## Bi6Sn3Sb2As (C2/m)
r2SCAN results
density of electronic states g(E) within roughly 0.4 eV on either side of the Fermi level: 0.520 states/eV per atom